Calculated properties

When tricarbonyl(2,3-dimethylbutadiene)ruthenium adsorbed on a full inhibitor layer of butanethiol (bound by BuSH → C4H9S* + ½ H2; 6.1 per nm²) on clean (111) facet of Cu (1.48 nm² supercell, gas pressure 10 Pa) is calculated with transition-state theory on optB88-vdW//r²SCAN+rVV10 (remark: not checked against measurements; with estimated vibrations), the log10(equilibrium coverage) of the molecularly adsorbed species at 250 °C, as a fraction of sites and with reactions neglected is -9.8. When Ru(CH3C(CH2)C(CH2)CH2) adsorbed on Ru(10-15) is calculated with optB88-vdW//rev-vdW-DF2 (remark: the same calculation in rev-vdW-DF2 missed its lab check), the formation energy E_f with respect to solid ruthenium and gaseous CH4 and H2 is 3.31 eV. When InCl3 on beta-Si3N4 (0001) having 6.0 NH2/nm² plus 6.0 NH/nm² (non-dissociative adsorption, θ = 0.67 nm⁻²) is calculated with rev-vdW-DF2//r²SCAN+rVV10 (remark: not checked against measurements; counts from the monomer, though the vapour can be largely dimers), the E_ads (negative for stable adsorption) is -1.79 eV. When amorphous Ru80P20 with one ruthenium atom removed (mean value over the sites sampled) is calculated with RPBE on r²SCAN geometries (remark: not checked against measurements; a learned potential made the glass; sites were chosen for an easy hop of the host's atom), the Ru–vacancy exchange barrier for a neighbouring Ru atom is 0.91 eV. When a Ga atom (bonded to 5 O; 3.18 Å from the defect) at an O vacancy (charge +2; the missing O was bonded to 2 In and 1 Ga; nearest metals Ga at 2.4 Å, In at 2.5 Å, In at 2.5 Å, Ga at 3.0 Å and Zn at 3.1 Å) in amorphous form of InGaZnO4 is calculated with r²SCAN (remark: not checked against measurements; a learned potential made the glass; without the cell's charged background, about 0.2 eV higher per unit of positive charge; with the core hole its sign may differ), the initial-state gallium 1s core-electron binding energy minus its mean value in the film without defects is 0.10 eV and the Ga 1s binding energy shift without final-state effects, relative to the same atom in the absence of the defect is 0.02 eV. When an isolated pair of neutral Al and Re atoms (lowest electronic state found, relative to the separate atoms) is calculated with scalar-relativistic MP2 (remark: not checked against measurements; lacks spin-orbit coupling, which matters here), the interatomic potential at 0.9 Å is 181.9 eV, the interatomic potential at 1 Å is 115.3 eV, the interatomic potential at 1.1 Å is 74.04 eV, the interatomic potential at 1.2 Å is 48.22 eV, the interatomic potential at 1.3 Å is 31.77 eV and the interatomic potential at 1.4 Å is 20.76 eV. We ran GGA-PBEsol on the polar Pca2₁ phase of HfO2 with 6.25 cat.% Ce (epitaxially strained to the (111) plane of the polar phase at -1% biaxial strain, in its own lowest-energy orientation, single Hf30Ce2O64 SQS) (remark: not checked against measurements) and found that its pseudocubic short-axis length is 5.031 Å, its intermediate axis length of the pseudocubic unit cell is 5.060 Å and its long-axis lattice parameter of the pseudocubic cell is 5.220 Å. When the reaction O-H* + MoCl5 → O-MoCl4* + HCl at a full inhibitor layer of pivalic acid (bound by tBuCOOH + OH* → C5H9O2* + H2O; 2.8 per nm²) on amorphous SiO2 surface with an OH density of 4.1 nm⁻² (1.45 nm² supercell, gas pressure 10 Pa) is calculated with transition-state theory on optB88-vdW//r²SCAN+rVV10 (remark: not checked against measurements; one patch of a glass that a learned potential made; the slab has a lower form; with estimated vibrations), the log10 of the forward rate constant from the adsorbed state (s⁻¹) at 400 °C is -0.9. We ran harmonic transition-state theory on rev-vdW-DF2 on the surface reaction MoH* + H* → Mo* + H2* on the Si-terminated tetragonal MoSi2(112) surface (remark: this method missed its lab check on barriers; probably too high; only an estimate, as no saddle converged) and found that its log10 of the forward rate coefficient in s⁻¹ per surface site at 200 °C, for unit coverages of the reactants is 5.9, its log10 of the forward rate coefficient in s⁻¹ per surface site at 300 °C, for unit coverages of the reactants is 7.7, its log10 of the forward rate coefficient in s⁻¹ per surface site at 400 °C, for unit coverages of the reactants is 9.0 and its lg(k_rev/s⁻¹) at 300 °C, site-normalised, unit coverages is 12.0. When H–P bond cleavage in adsorbed PH, leaving H* and P*, on RhAl(110) with mixed Al/Rh termination is calculated with RPBE//rev-vdW-DF2, the activation energy (Ea) relative to the adsorbed reactant state is 0.30 eV. When the reaction MoOCl4 → MoCl4* + O* at a full inhibitor layer of butanal (bound by butanal → C4H7O* + ½ H2; 5.9 per nm²) on bare Mo(110) (1.54 nm² cell) is calculated with optB88-vdW//r²SCAN+rVV10 (remark: not checked against measurements; an unconfirmed saddle; its electronic state is in doubt), the transition-state energy relative to the separated reactants is 0.25 eV and the TS energy on the inhibited surface relative to that on the uninhibited surface, each at its best site is 5.85 eV. We ran ωB97M-V/SMD//B3LYP-D4 on the aqueous cleavage of the Si-N bond of Si(NHSiH3)2(NH2)-NH2 (a cluster model of silicon nitride) by water (helped by H3PO4) (3 further explicit waters, etchant at 1 mol/L, associative path) (remark: this method missed its lab check) and found that its electronic energy of the third intermediate (an adduct) with respect to the isolated reactants is -116.5 kJ mol⁻¹, its TS4 electronic energy for the H-transfer step referenced to the reactants at infinite separation is -96.5 kJ mol⁻¹, its IM4 adduct electronic energy relative to the sum of the isolated reactant energies is -122.8 kJ mol⁻¹, its electronic energy ΔE of transition state 5 (Si–O scission) with respect to the free reactants is -88.2 kJ mol⁻¹, its electronic energy change from the separated reactants to the fifth intermediate (an adduct) is -128.8 kJ mol⁻¹ and its electronic energy of the sixth transition state relative to the separated reactants (Si-N breaks) is -104.2 kJ/mol. When Hf_Si in ordered Ge0.25Si0.75 in #115 (ordered alloy, Wyckoff 2g, site coordination 2 Si + 2 Ge, d_avg = 2.38 Å, optimal growth for incorporation on this site, Δμ(Hf) = -1.72 eV and Δμ(Si) = 0 eV vs. the pure elements) is calculated with r²SCAN with HSE06 band edges (remark: not converged with the cell's size; not checked against measurements), the formation energy E_f of the defect with charge -1 for a Fermi level at the top of the valence band is 5.08 eV. We ran PBEsol ΔSCF on r²SCAN+rVV10 geometries on a C atom (in CO; bonded to O, and to Si of the surface) of reacted W(CO)6 (split into C5O5W (on Si) and CO (on Si)) on bare Si(100), with buckled dimers (p(2×2)) (coverage 0.85 per nm²) (remark: its lab check passed, but had no case like this; other products may be lower; less sure, as electrons probably drifted into a level that the hole pulls down) and found that its BE(C 1s) relative to E_vac of the surface prior to adsorption (single-line experimental calibration) is 291.51 eV. We ran r²SCAN on aluminum at the coincidence-lattice interface of copper (111) with the nitrogen-terminated (111) face of TiN (energetically preferred site, 0.66 nm² of interface per solute atom, 4:3 surface cells matched at 30°, mismatch strain of -2.4% and -2.4% taken up by TiN) (remark: an idealized interface, with no sites tried inside the TiN) and found that its shortest Al–N interatomic distance involving the solute is 1.95 Å, its shortest Al–Cu interatomic distance involving the solute is 2.55 Å, its q_Bader of the Al solute is 2.07 e, its magnetic moment of the Al solute (Hirshfeld) is 0.00 μB and its Al solute Voronoi volume is 10.7 Å³. When 3-atom bismuth cluster on the (110) surface of tantalum (most stable of the structures adsorbed flat) is calculated with r²SCAN+rVV10, the shortest intracluster Bi–Bi distance is 3.22 Å, the nearest-neighbor distance to a surface Ta atom is 2.85 Å, the net Bader charge of the cluster is -1.16 e, the net spin magnetization of the cluster by Hirshfeld partitioning is 0.0 μB and the adhesion energy from a single-point free-cluster reference at the supported geometry (positive if bound) is 10.04 eV. We ran rev-vdW-DF2 on Ni(111) with adsorbed CH3O and found that its closest O(ads)–Ni(surf) contact is 1.95 Å, its adsorbate C–H bond length is 1.10 Å and its adsorbate C–O bond length is 1.44 Å. We ran GGA-PBEsol on nickel atom replacing aluminum at the Σ3 [1-10](111) symmetric tilt grain boundary in NiAl of CsCl type (1 antisite/0.57 nm²) (remark: not checked against measurements) and found that its Rice-Wang strengthening energy per antisite atom (positive = strengthening, negative = embrittling), antisite atom at its most stable site on either fracture surface is -0.15 eV. We ran r²SCAN on RuAl in #221 ([001] shear on (110) at fixed hydrostatic p = 8 GPa, other σij relaxed, σ and ε taken with respect to the unsheared state at p) (remark: run without spin, though a magnetic state lies lower at the highest stress; past the first instability in r2SCAN) and found that its τ_true(γ = 21%) is 21.2 GPa, its τ_true(γ = 24.5%) is 21.3 GPa, its τ_true(γ = 28%) is 20.9 GPa and its τ_true(γ = 31.5%) is 20.6 GPa. We ran r²SCAN-D4//PBE0-D3(BJ) on the gas-phase reaction Se(OiPr)2 → Se(OH)(OiPr) + propene (remark: not checked against measurements) and found that its reaction enthalpy at 298 K is 77.7 kJ mol⁻¹. We ran HSE on an O-vacancy defect with both H and F introduced, close to the am-SiO2/am-InGaZnO4 interface in model 2 (3.2 Å into the a-InGaZnO4 from interface 1) (remark: one site in one model; shallow levels aren't counted) and found that its q for E_VBM ≤ EF ≤ E_CBM in a-InGaZnO4 is 2 e. We ran r²SCAN+rVV10 on ZnEt2 adsorbed on Ge(100)-(2×1), with one OH and one H on each dimer, and every OH on the same side of the row (coverage 0.78 per nm², intact) (remark: at best metastable, as a reacted form is lower in r2SCAN+rVV10) and found that its Q_Bader(adsorbate), net is -0.01 e and its VL shift upon adsorption is 0.30 eV. We ran r²SCAN on an O atom (bonded to 2 In and 2 Zn; 3.87 Å from the defect) at an O vacancy holding one H (charge -1; as H on metal; the missing O was bonded to 1 In and 3 Zn; nearest metals Zn at 2.0 Å, Zn at 2.1 Å, Zn at 2.4 Å, In at 2.5 Å and Zn at 3.1 Å) in amorphous In-Zn oxide (In:Zn = 1:3) (remark: such values missed their lab check; a learned potential made the glass; it may ionize in a larger cell; metals trap two of the electrons, and in HSE06 such forms are almost never as stable as charge +1; includes a lasting rearrangement of the glass) and found that its nuclear quadrupole coupling constant C_Q of ¹⁷O is 3.47 MHz and its electric field gradient asymmetry parameter is 0.57. We ran HSE06 + Boltzmann transport with a constant mean free path on LuZnSn2 in #129 (after r2SCAN structural relaxation) (remark: the same calculation in r2SCAN missed its lab check) and found that its ordinary RH at 295 K (H ∥ a, low-field limit, negative if electron-like) is 3.22 ×10⁻¹⁰ m³/C, its RH (ordinary, B → 0, B ∥ c, T = 295 K, negative if electron-like) is 2.14 ×10⁻¹⁰ m³/C and its directional mean of the ordinary Hall coefficient for ωcτ ≪ 1 at 295 K (RH < 0 for electrons) is 2.86 ×10⁻¹⁰ m³/C.